{"formula": "KAg₂Cu₃P₂", "sg": "R3̄m", "xc": "DFT (r2SCAN)", "remark": "without LO-TO splitting", "highest phonon wavenumber at q = 0 (without LO–TO splitting) [cm⁻¹]": 385}